Calculated properties

cubic ruthenium aluminide (space group Pm3̄m), unsupported (110) film with a thickness of 0.63 nm, made, slab of 3 atomic layers, ordered Cl adlayer (7.9 atoms/nm²) on the top surface, 300 K, transport along [11̄0] by PBEsol on rescaled r2SCAN geometries (remark: not checked against measurements; functionals differ widely on its moments; the adsorbed atoms are so close that they probably repel and overlap) → ballistic conductance normalised to width 4.17 G₀/nm, specific ballistic conductance Gb/A 0.511 ×10¹⁵ S/m², ballistic conductance per area normalized to the bulk value 0.373, σ/σ_bulk in the constant relaxation time approximation with τ = τ_bulk 0.240, ballistic conductance relative to the clean film along the same crystal direction 0.561
monoclinic HfO2 (space group P21/c), N on O's site next to a vacancy of O, in the lowest form on its migration path by DFT-HSE06 (remark: a rival form or path lies close; not checked against measurements) → algebraically smallest eigenvalue of Pij, the elastic dipole tensor, in the -1 charge state with EF at the valence-band edge (positive if the crystal expands) -1.5 eV, intermediate principal value of the elastic dipole tensor (positive = expansive) for charge state -1, Fermi level at the VBM -1.1 eV, largest principal value of the elastic dipole tensor in charge state -1 with the Fermi level at the VBM (positive for lattice expansion) 4.5 eV